Relaxed structures from a DFT study of interstitial O near the interface of amorphous HfO2 on monolayer MoS2

They can include metastable forms and reference structures, such as a clean host or a free molecule. Learned potentials proposed many of the starting structures, and made any amorphous part.

A periodic cell (H8Hf46Mo16O97S32), relaxed in r2SCAN+rVV10:
199
Lattice="12.6898 0 0 0 10.9897 0 0 0 19.6023" pbc="T T T"
O 1.508 0.705 0.164
S 7.7 0.885 1.512
S 10.898 0.878 1.51
S 2.977 3.626 1.542
S 6.11 3.638 1.52
S 9.312 3.644 1.485
S 12.508 3.638 1.483
S 1.402 6.393 1.526
S 7.704 6.391 1.522
S 10.9 6.396 1.483
S 12.508 9.124 1.504
S 1.42 0.833 1.634
S 4.54 0.874 1.559
S 4.528 6.389 1.572
S 2.991 9.132 1.564
S 6.123 9.116 1.575
S 9.292 9.136 1.558
Mo 7.722 2.728 3.049
Mo 10.906 2.74 3.04
Mo 9.309 5.476 3.045
Mo 12.486 5.471 3.046
Mo 1.383 2.738 3.084
Mo 4.554 2.714 3.109
Mo 2.965 5.457 3.104
Mo 6.139 5.461 3.089
Mo 1.388 8.212 3.096
Mo 4.548 8.203 3.14
Mo 7.716 8.205 3.11
Mo 10.912 8.213 3.058
Mo 12.46 10.934 3.084
Mo 6.133 10.962 3.108
Mo 9.295 10.978 3.079
Mo 2.999 10.931 3.152
S 1.351 0.883 4.63
S 7.719 0.917 4.631
S 10.872 0.931 4.616
S 6.163 3.63 4.639
S 9.318 3.649 4.596
S 12.474 3.665 4.603
S 1.363 6.374 4.641
S 7.742 6.364 4.638
S 10.893 6.377 4.599
S 9.325 9.125 4.625
S 12.483 9.115 4.63
S 4.573 0.897 4.692
S 2.971 3.638 4.664
S 4.562 6.353 4.668
S 2.957 9.093 4.702
S 6.146 9.128 4.687
H 8.971 10.136 6.668
H 11.223 7.472 7.016
H 8.955 3.442 7.102
O 2.411 2.019 7.15
O 12.052 2.625 7.326
O 11.964 10.709 7.259
O 9.172 10.823 7.313
H 6.276 5.54 7.404
O 12.122 7.549 7.359
Hf 10.756 1.203 7.496
O 6.625 6.437 7.549
O 3.617 6.747 7.543
O 1.59 4.811 7.575
O 5.328 3.982 7.734
O 4.314 9.87 7.812
O 8.88 2.911 7.913
O 1.913 9.826 7.967
Hf 3.605 4.861 8.197
Hf 3.084 0.56 8.296
O 5.146 1.191 8.267
Hf 1.054 2.897 8.288
O 11.056 5.03 8.344
O 7.521 9.099 8.448
Hf 12.673 9.322 8.421
Hf 0.112 5.893 8.518
Hf 6.565 2.699 8.65
Hf 3.278 8.286 8.656
Hf 5.955 10.325 8.873
O 1.313 7.556 9.031
O 7.496 0.784 9.233
Hf 7.156 7.176 9.247
O 1.061 1.196 9.311
O 9.079 6.517 9.334
O 10.475 0.8 9.405
O 10.679 8.941 9.357
Hf 9.08 10.169 9.38
O 3.023 3.285 9.474
O 7.426 4.523 9.553
Hf 9.559 4.467 9.557
O 5.259 8.181 9.604
O 0.749 4.324 9.982
O 3.626 5.705 10.06
O 3.175 0.183 10.289
O 12.14 6.635 10.353
O 0.473 9.737 10.357
O 5.947 2.661 10.533
O 11.145 3.287 10.473
Hf 10.158 7.433 10.844
O 3.027 8.318 10.819
O 8.413 8.664 10.792
O 5.833 10.693 10.816
O 8.593 2.775 10.951
O 6.509 6.368 11.092
Hf 1.163 0.564 11.194
Hf 0.915 7.925 11.165
O 8.912 0.065 11.305
Hf 10.349 1.683 11.286
Hf 2.724 4.137 11.277
O 10.194 5.419 11.322
Hf 7.14 1.214 11.417
Hf 4.582 6.972 11.373
Hf 6.809 4.316 11.547
Hf 12.142 4.776 11.556
O 1.432 5.757 11.906
Hf 4.055 10.282 11.863
O 1.917 2.328 12.032
O 11.622 8.355 12.012
O 12.043 0.833 12.206
O 4.8 4.573 12.173
O 5.22 8.689 12.445
O 2.104 10.359 12.522
Hf 8.242 9.443 12.727
O 9.28 7.535 12.89
O 6.887 2.626 13.024
O 8.176 4.854 13.036
O 4.565 0.726 13.055
O 12.498 3.64 13.094
O 1.361 8.055 13.097
O 7.186 0.086 13.192
O 9.853 1.932 13.27
O 3.713 6.736 13.255
O 2.666 4.248 13.584
O 9.911 9.967 13.604
O 12.129 6.328 13.802
Hf 11.092 8.166 13.884
Hf 1.317 2.725 14.047
Hf 1.698 6.208 13.991
Hf 11.134 0.559 14.194
O 6.007 6.144 14.196
Hf 8.588 3.246 14.292
O 7.174 8.478 14.272
Hf 5.92 1.125 14.417
Hf 4.554 4.721 14.366
Hf 8.06 6.512 14.378
Hf 5.083 7.979 14.352
Hf 1.591 9.625 14.402
O 12.204 9.75 14.604
O 1.669 0.687 14.662
O 3.556 9.3 14.828
O 4.759 2.752 15.028
O 9.991 6.815 15.227
O 12.414 1.958 15.267
O 10.314 3.735 15.398
O 0.767 4.821 15.36
O 1.336 7.667 15.444
O 7.911 4.764 15.528
O 3.319 5.911 15.522
O 7.51 2.069 15.575
Hf 11.465 5.389 15.585
O 5.776 10.587 15.701
O 10.042 0.949 15.769
O 2.224 2.831 16.028
O 9.214 9.299 16.231
O 7.752 7.15 16.4
O 5.274 8.086 16.376
O 5.289 4.73 16.552
Hf 1.23 0.934 16.701
Hf 7.094 9.209 16.734
O 1.613 9.875 16.68
Hf 3.904 9.771 16.841
O 11.804 7.122 16.907
Hf 11.241 2.453 16.954
Hf 4.196 2.694 17.004
O 3.314 0.775 17.183
O 11.989 0.391 17.314
Hf 1.257 4.206 17.261
Hf 7.175 5.327 17.318
Hf 9.783 7.658 17.317
Hf 0.985 7.936 17.284
O 11.845 4.432 17.353
Hf 3.838 6.167 17.445
Hf 10.043 10.734 17.494
Hf 7.65 1.909 17.566
O 3.1 8.12 17.778
O 7.945 10.887 17.768
O 5.701 1.849 17.919
O 0.501 2.466 17.908
O 1.675 6.136 17.856
O 3.25 4.195 18.035
O 9.225 5.801 18.037
O 9.739 1.809 18.147
O 5.484 9.848 18.197
O 7.648 3.735 18.307
O 10.62 9.068 18.434
H 9.694 5.105 18.508
O 5.681 6.349 18.495
O 7.907 8.274 18.47
H 5.667 10.761 18.476
H 5.976 7.205 18.842
H 8.046 8.897 19.193

A periodic cell (H8Hf46Mo16O97S32), relaxed in r2SCAN+rVV10:
199
Lattice="12.6898 0 0 0 10.9897 0 0 0 19.6023" pbc="T T T"
O 10.09 10.763 0.12
S 1.993 2.306 1.513
S 5.14 2.32 1.544
S 8.295 2.314 1.511
S 11.501 2.316 1.505
S 0.41 5.031 1.509
S 6.716 5.05 1.54
S 9.91 5.023 1.517
S 2.002 7.782 1.516
S 8.296 7.776 1.499
S 11.508 7.764 1.467
S 0.438 10.544 1.461
S 3.59 10.557 1.517
S 6.722 10.57 1.53
S 3.574 5.057 1.565
S 5.133 7.818 1.572
S 9.973 10.602 1.599
Mo 0.395 1.373 3.049
Mo 9.907 6.876 3.037
Mo 8.308 9.618 3.035
Mo 11.565 9.6 3.021
Mo 3.559 1.39 3.091
Mo 6.731 1.397 3.096
Mo 9.905 1.439 3.071
Mo 1.978 4.128 3.093
Mo 5.15 4.138 3.116
Mo 8.311 4.137 3.076
Mo 11.507 4.131 3.079
Mo 0.397 6.868 3.056
Mo 3.566 6.885 3.116
Mo 6.733 6.885 3.093
Mo 1.997 9.628 3.053
Mo 5.157 9.645 3.103
S 9.945 10.518 4.528
S 1.946 2.283 4.619
S 8.309 2.321 4.65
S 11.493 2.29 4.63
S 0.389 5.056 4.638
S 9.911 5.06 4.622
S 1.963 7.804 4.639
S 8.34 7.804 4.617
S 11.486 7.78 4.577
S 0.423 10.525 4.594
S 3.554 10.545 4.645
S 6.76 10.547 4.647
S 5.14 2.299 4.666
S 3.56 5.047 4.679
S 6.747 5.061 4.655
S 5.161 7.81 4.669
H 9.372 10.727 6.703
H 11.501 8.028 7.1
O 2.808 2.629 7.245
H 9.364 4.019 7.184
O 12.178 0.262 7.268
O 9.443 0.435 7.362
O 12.382 3.191 7.376
H 6.626 6.038 7.415
O 12.411 8.105 7.409
O 7.04 6.911 7.534
Hf 11.042 1.811 7.595
O 1.9 5.362 7.62
O 3.956 7.224 7.597
O 5.636 4.469 7.766
O 4.606 10.38 7.828
O 9.28 3.406 7.934
O 2.2 10.363 7.96
Hf 3.397 1.095 8.329
O 5.467 1.676 8.26
Hf 3.905 5.335 8.25
Hf 1.366 3.45 8.374
O 11.313 5.581 8.368
Hf 0.264 9.887 8.421
O 7.868 9.577 8.476
Hf 0.401 6.408 8.585
Hf 3.556 8.801 8.641
Hf 6.884 3.18 8.659
Hf 6.277 10.802 8.856
O 1.598 8.1 9.063
O 7.799 1.272 9.256
O 1.328 1.696 9.307
Hf 7.503 7.645 9.263
O 9.407 7.024 9.44
O 10.995 9.447 9.418
Hf 9.395 10.663 9.421
O 10.786 1.31 9.474
O 3.289 3.8 9.574
O 7.77 4.987 9.556
Hf 9.903 4.992 9.636
O 5.593 8.677 9.577
O 0.903 4.854 9.929
O 3.983 6.17 10.13
O 3.456 0.771 10.327
O 12.479 7.146 10.45
O 0.734 10.292 10.37
O 6.237 3.13 10.518
O 11.421 3.785 10.607
O 6.085 0.18 10.787
O 3.351 8.884 10.775
O 8.728 9.139 10.851
O 8.856 3.245 11.03
Hf 10.505 7.953 10.959
O 6.795 6.819 11.089
Hf 1.444 1.112 11.212
Hf 1.172 8.521 11.189
O 9.176 0.538 11.329
Hf 4.91 7.553 11.314
Hf 7.4 1.663 11.438
Hf 10.615 2.161 11.361
Hf 3.205 4.606 11.427
O 10.549 5.937 11.398
Hf 7.123 4.758 11.55
Hf 12.49 5.282 11.658
Hf 4.326 10.778 11.861
O 1.805 6.064 11.959
O 2.074 2.903 12.088
O 11.931 8.863 12.149
O 12.341 1.344 12.243
O 5.152 4.881 12.254
O 5.532 9.196 12.485
O 2.365 10.848 12.504
Hf 8.548 9.895 12.771
O 7.128 3.041 13.038
O 8.479 5.274 13.02
O 9.57 7.992 12.989
O 1.79 8.498 13.049
O 4.825 1.21 13.062
O 4.038 7.168 13.149
O 7.431 0.497 13.193
O 10.088 2.269 13.33
O 12.597 4.168 13.373
O 12.477 6.736 13.604
O 10.24 10.413 13.555
O 3.066 4.626 13.674
Hf 2.087 6.683 13.992
Hf 1.612 3.185 14.146
Hf 11.357 8.532 14.086
Hf 11.442 0.94 14.205
O 6.299 6.559 14.178
Hf 8.818 3.623 14.281
Hf 5.326 8.366 14.346
Hf 4.922 5.07 14.436
Hf 8.331 6.883 14.374
O 7.476 8.926 14.381
Hf 1.902 10.063 14.4
Hf 6.185 1.491 14.461
O 12.544 10.173 14.598
O 2.005 1.143 14.688
O 3.865 9.73 14.855
O 5.067 3.108 15.133
Hf 11.857 5.387 15.139
O 10.266 6.753 15.114
O 1.225 5.18 15.317
O 0.042 2.348 15.357
O 10.48 3.882 15.441
O 1.712 8.143 15.386
O 7.817 2.389 15.534
O 8.069 5.11 15.502
O 3.725 6.429 15.472
O 6.03 10.926 15.705
O 10.468 1.121 15.887
O 10.126 9.341 15.93
O 2.534 3.204 16.116
O 12.255 7.27 16.262
O 8.115 7.503 16.415
O 5.566 8.423 16.363
O 5.543 5.109 16.6
Hf 7.427 9.503 16.601
Hf 1.542 1.327 16.738
O 1.914 10.284 16.664
Hf 4.213 10.13 16.866
Hf 11.499 2.724 17.046
Hf 4.503 3.075 17.097
O 12.108 4.756 17.142
Hf 10.419 7.701 17.075
Hf 1.082 8.36 17.224
O 8.365 0.18 17.285
O 3.611 1.14 17.311
Hf 1.496 4.609 17.29
Hf 7.444 5.688 17.312
Hf 4.068 6.602 17.442
O 12.337 0.74 17.48
Hf 8.021 2.201 17.508
Hf 10.514 10.782 17.491
O 1.867 6.563 17.839
O 3.372 8.53 17.805
O 6.06 2.184 17.912
O 0.81 2.852 18.02
O 11.84 9.028 17.954
O 3.506 4.625 18.06
O 9.996 2.1 18.188
O 7.994 4.079 18.201
O 9.443 6.234 18.191
O 9.068 8.988 18.174
O 5.966 10.005 18.171
O 5.927 6.739 18.511
H 9.809 5.421 18.559
H 6.189 10.859 18.57
H 6.072 7.615 18.893
H 8.897 8.9 19.115

A periodic cell (H8Hf46Mo16O97S32), relaxed in r2SCAN+rVV10:
199
Lattice="12.6898 0 0 0 10.9897 0 0 0 19.6023" pbc="T T T"
S 7.6 1.329 1.518
S 6.007 4.069 1.533
S 9.213 4.063 1.533
S 12.385 4.064 1.546
S 1.277 6.82 1.532
S 7.598 6.801 1.526
S 10.792 6.81 1.506
S 2.858 9.583 1.539
S 9.199 9.585 1.523
S 12.388 9.605 1.536
S 1.265 1.326 1.564
S 4.42 1.328 1.551
S 10.801 1.331 1.565
S 2.842 4.065 1.573
S 4.416 6.827 1.557
S 6.013 9.572 1.554
Mo 2.847 0.411 3.12
Mo 6.019 0.413 3.098
Mo 9.184 0.418 3.086
Mo 12.375 0.405 3.125
Mo 1.265 3.153 3.132
Mo 4.439 3.155 3.114
Mo 7.609 3.161 3.077
Mo 10.79 3.17 3.112
Mo 2.851 5.905 3.114
Mo 6.022 5.903 3.091
Mo 9.194 5.906 3.072
Mo 12.377 5.909 3.083
Mo 7.603 8.641 3.073
Mo 10.801 8.649 3.053
Mo 1.271 8.653 3.084
Mo 4.437 8.656 3.107
S 7.6 1.336 4.646
S 6.038 4.078 4.648
S 9.187 4.089 4.646
S 7.615 6.823 4.634
S 10.773 6.824 4.614
S 9.201 9.54 4.591
S 12.375 9.538 4.631
S 1.255 1.313 4.679
S 4.443 1.321 4.672
S 10.755 1.326 4.663
S 2.868 4.078 4.682
S 12.369 4.102 4.663
S 1.266 6.825 4.655
S 4.45 6.822 4.658
S 2.847 9.557 4.664
S 6.036 9.565 4.659
H 9.024 10.106 6.69
H 11.267 7.464 6.955
H 9.014 3.402 7.145
O 2.514 2.059 7.216
O 12.067 2.585 7.326
O 11.921 10.687 7.266
H 6.317 5.427 7.436
O 12.141 7.539 7.361
O 9.172 10.778 7.367
Hf 10.729 1.203 7.541
O 1.606 4.782 7.594
O 6.727 6.301 7.561
O 3.658 6.634 7.629
O 5.349 3.884 7.8
O 4.328 9.817 7.812
O 8.948 2.817 7.921
O 1.923 9.808 7.962
Hf 3.125 0.542 8.313
O 5.203 1.1 8.257
Hf 1.049 2.87 8.315
Hf 3.612 4.739 8.262
O 11.029 5.002 8.33
Hf 12.675 9.31 8.398
Hf 0.114 5.842 8.54
O 7.596 8.972 8.49
Hf 3.267 8.246 8.616
Hf 6.617 2.592 8.655
Hf 6.006 10.209 8.842
O 1.307 7.532 9.038
O 7.529 0.667 9.263
O 1.05 1.136 9.285
Hf 7.229 7.04 9.267
O 10.486 0.724 9.445
O 9.142 6.446 9.439
O 10.739 8.857 9.427
Hf 9.127 10.059 9.42
O 2.993 3.211 9.573
O 7.496 4.42 9.562
Hf 9.629 4.414 9.602
O 5.324 8.103 9.558
O 0.604 4.277 9.871
O 3.732 5.561 10.151
O 3.18 0.215 10.319
O 12.213 6.558 10.434
O 0.464 9.728 10.353
O 5.981 2.535 10.523
O 11.149 3.198 10.561
O 3.072 8.32 10.734
O 5.804 10.584 10.773
O 8.472 8.545 10.873
O 8.578 2.653 11.006
Hf 10.248 7.363 10.963
O 6.514 6.23 11.103
Hf 1.179 0.544 11.175
Hf 0.901 7.953 11.157
Hf 10.331 1.583 11.318
Hf 4.639 7.008 11.279
O 8.923 10.931 11.34
Hf 7.135 1.054 11.427
Hf 2.97 4.016 11.427
O 10.289 5.341 11.377
Hf 6.866 4.162 11.548
Hf 12.232 4.686 11.596
O 1.536 5.455 11.942
Hf 4.055 10.219 11.857
O 1.783 2.339 12.076
O 11.697 8.288 12.145
O 12.063 0.773 12.218
O 4.905 4.222 12.276
O 5.228 8.623 12.475
O 2.095 10.291 12.486
Hf 8.312 9.298 12.792
O 8.24 4.658 13.018
O 9.361 7.398 12.992
O 1.567 7.928 13.003
O 4.568 0.649 13.054
O 6.892 2.429 13.054
O 3.801 6.55 13.111
O 7.164 10.879 13.188
O 9.828 1.704 13.299
O 12.311 3.626 13.365
O 12.227 6.194 13.612
O 9.987 9.81 13.644
O 2.798 4.053 13.677
Hf 1.858 6.12 13.958
Hf 11.208 0.377 14.143
Hf 1.336 2.633 14.112
Hf 11.174 7.949 14.096
O 6.057 5.949 14.16
Hf 8.547 3.012 14.294
Hf 8.084 6.284 14.336
Hf 5.091 7.764 14.333
O 7.201 8.295 14.307
Hf 5.935 0.923 14.447
Hf 4.669 4.486 14.419
Hf 1.669 9.492 14.369
O 12.307 9.64 14.573
O 1.724 0.597 14.656
O 3.648 9.182 14.807
O 4.81 2.533 15.127
Hf 11.579 4.851 15.088
O 10.015 6.238 15.149
O 12.453 1.805 15.329
O 0.945 4.676 15.299
O 1.453 7.568 15.33
O 10.243 3.355 15.403
O 3.508 5.891 15.447
O 7.831 4.517 15.505
O 7.545 1.8 15.6
O 5.827 10.404 15.744
O 10.151 0.665 15.793
O 2.251 2.665 16.083
O 9.404 8.978 16.154
O 11.813 7.29 16.265
O 7.854 6.904 16.365
O 5.343 7.878 16.35
O 5.302 4.539 16.588
O 1.701 9.748 16.604
Hf 1.266 0.781 16.695
Hf 7.172 8.949 16.689
Hf 3.976 9.612 16.827
Hf 11.25 2.261 16.985
Hf 4.218 2.525 17.082
O 11.849 4.312 17.09
Hf 9.904 7.241 17.102
Hf 0.981 7.839 17.227
O 3.329 0.61 17.273
Hf 1.252 4.082 17.253
Hf 7.198 5.107 17.319
O 12.055 0.192 17.399
Hf 3.859 6.048 17.425
Hf 10.128 10.495 17.411
Hf 7.665 1.658 17.59
O 8.042 10.624 17.667
O 1.669 6.007 17.777
O 3.152 7.984 17.75
O 5.73 1.656 17.975
O 0.493 2.34 17.955
O 3.25 4.075 18.029
O 9.759 1.534 18.143
O 9.227 5.593 18.121
O 5.598 9.53 18.178
O 7.721 3.51 18.259
O 8.185 8.099 18.375
O 10.871 8.681 18.39
H 9.647 4.821 18.51
O 5.705 6.162 18.494
O 12.268 8.383 18.596
H 5.812 10.389 18.57
H 5.951 7 18.909
H 8.313 8.683 19.132

A periodic cell (H8Hf46Mo16O97S32, charge -1, net moment 1 μB), relaxed in r2SCAN+rVV10:
199
Lattice="12.6898 0 0 0 10.9897 0 0 0 19.6023" pbc="T T T"
O 10.376 10.678 0.045
S 10.485 0.542 1.359
S 1.001 0.714 1.462
S 4.176 0.706 1.486
S 7.352 0.714 1.493
S 2.583 3.468 1.464
S 5.756 3.478 1.465
S 8.944 3.49 1.491
S 12.098 3.483 1.452
S 0.995 6.231 1.485
S 4.157 6.227 1.504
S 7.356 6.229 1.53
S 10.517 6.243 1.515
S 12.112 8.936 1.519
S 2.59 8.96 1.508
S 5.764 8.933 1.553
S 8.892 8.931 1.624
Mo 0.997 2.558 3.008
Mo 4.17 2.554 3.027
Mo 7.343 2.563 3.025
Mo 10.528 2.574 3.045
Mo 2.577 5.296 3.032
Mo 5.756 5.291 3.045
Mo 12.111 5.315 3.041
Mo 2.581 10.799 3.048
Mo 12.095 10.791 3.024
Mo 8.935 5.312 3.07
Mo 1.007 8.046 3.068
Mo 4.163 8.045 3.087
Mo 7.319 8.022 3.139
Mo 10.534 8.045 3.102
Mo 5.755 10.791 3.063
Mo 8.936 10.803 3.08
S 0.995 0.744 4.583
S 4.161 0.735 4.602
S 7.326 0.753 4.612
S 10.541 0.765 4.588
S 2.58 3.471 4.572
S 5.753 3.456 4.587
S 8.934 3.468 4.599
S 12.12 3.49 4.565
S 1.006 6.209 4.609
S 4.162 6.185 4.606
S 7.334 6.17 4.639
S 10.535 6.202 4.635
S 2.577 8.976 4.632
S 12.124 8.994 4.613
S 5.731 8.974 4.666
S 8.935 8.964 4.664
H 8.996 10.178 6.699
H 11.3 7.566 7.043
H 9.044 3.523 7.146
O 2.493 2.134 7.195
O 9.238 10.85 7.347
O 12.015 10.779 7.264
O 12.105 2.684 7.379
H 6.374 5.629 7.448
O 12.191 7.641 7.404
Hf 10.795 1.27 7.503
O 1.681 4.908 7.607
O 6.754 6.512 7.596
O 3.711 6.821 7.619
O 5.416 4.071 7.781
O 4.392 9.966 7.828
O 8.976 2.967 7.941
O 1.988 9.939 7.998
Hf 3.173 0.675 8.317
O 5.248 1.274 8.255
Hf 1.106 3 8.33
Hf 3.684 4.929 8.263
O 11.125 5.117 8.38
Hf 0.056 9.421 8.44
O 7.63 9.148 8.498
Hf 0.197 5.973 8.578
Hf 6.672 2.772 8.653
Hf 3.345 8.397 8.665
Hf 6.057 10.395 8.861
O 1.381 7.668 9.07
O 7.587 0.849 9.242
O 1.127 1.29 9.329
Hf 7.29 7.224 9.301
O 10.546 0.874 9.419
O 9.205 6.596 9.44
O 10.792 9.014 9.433
Hf 9.178 10.214 9.416
O 3.086 3.377 9.548
O 7.546 4.601 9.573
Hf 9.685 4.552 9.632
O 5.37 8.273 9.608
O 0.732 4.429 9.942
O 3.777 5.762 10.135
O 3.26 0.347 10.322
O 12.258 6.717 10.444
O 0.544 9.864 10.385
O 6.038 2.725 10.523
O 11.233 3.36 10.595
O 3.132 8.463 10.799
O 5.892 10.772 10.793
O 8.524 8.712 10.86
O 8.671 2.836 10.992
Hf 10.3 7.521 10.972
O 6.587 6.429 11.124
Hf 1.247 0.694 11.216
Hf 0.96 8.08 11.203
O 8.976 0.121 11.316
Hf 10.423 1.728 11.321
Hf 4.694 7.145 11.339
Hf 7.21 1.264 11.425
Hf 2.979 4.204 11.4
O 10.338 5.5 11.402
Hf 6.91 4.363 11.558
Hf 12.29 4.865 11.64
O 1.609 5.707 11.943
Hf 4.139 10.39 11.869
O 1.881 2.5 12.085
O 11.726 8.456 12.143
O 12.139 0.94 12.228
O 4.943 4.516 12.246
O 5.342 8.806 12.482
O 2.193 10.477 12.525
Hf 8.367 9.509 12.771
O 4.655 0.839 13.047
O 6.955 2.657 13.025
O 8.266 4.904 13.028
O 9.385 7.604 13
O 1.592 8.132 13.055
O 7.251 0.116 13.189
O 3.855 6.796 13.197
O 9.895 1.893 13.299
O 12.425 3.792 13.363
O 12.292 6.362 13.596
O 10.056 10.04 13.555
O 2.868 4.262 13.651
Hf 1.897 6.313 13.993
Hf 1.438 2.811 14.139
Hf 11.175 8.164 14.1
Hf 11.243 0.582 14.211
O 6.112 6.198 14.21
Hf 8.644 3.263 14.275
Hf 6.012 1.14 14.446
Hf 4.716 4.726 14.443
Hf 8.15 6.516 14.396
Hf 5.17 8.022 14.36
O 7.306 8.556 14.384
Hf 1.724 9.697 14.407
O 12.365 9.817 14.584
O 1.846 0.78 14.69
O 3.699 9.38 14.853
O 4.897 2.761 15.124
Hf 11.682 5.03 15.128
O 10.083 6.383 15.12
O 12.562 1.986 15.332
O 1.045 4.817 15.306
O 10.316 3.521 15.405
O 1.55 7.782 15.382
O 7.645 2.033 15.527
O 7.902 4.75 15.525
O 3.513 6.038 15.505
O 5.892 10.568 15.681
O 10.294 0.775 15.904
O 9.966 8.968 15.919
O 2.375 2.857 16.103
O 12.078 6.928 16.229
O 7.957 7.176 16.448
O 5.413 8.097 16.372
O 5.357 4.761 16.607
Hf 7.274 9.181 16.623
Hf 1.381 0.976 16.732
O 1.74 9.928 16.659
Hf 4.049 9.776 16.865
Hf 11.336 2.387 17.035
Hf 4.337 2.726 17.096
O 11.943 4.412 17.126
Hf 10.25 7.342 17.081
Hf 0.917 8.005 17.218
O 3.441 0.785 17.295
Hf 1.334 4.258 17.278
Hf 7.256 5.345 17.333
O 8.229 10.838 17.324
O 12.187 0.405 17.456
Hf 7.845 1.866 17.506
Hf 3.887 6.236 17.472
Hf 10.392 10.421 17.515
O 1.692 6.21 17.834
O 3.206 8.178 17.793
O 5.872 1.789 17.885
O 11.7 8.662 17.931
O 0.654 2.507 18.004
O 3.332 4.269 18.075
O 9.279 5.813 18.137
O 9.803 1.932 18.174
O 7.681 3.725 18.243
O 8.983 8.673 18.212
O 5.806 9.732 18.157
O 5.749 6.422 18.506
H 6 10.612 18.52
H 9.655 5.027 18.55
H 5.898 7.265 18.954
H 8.884 8.718 19.176
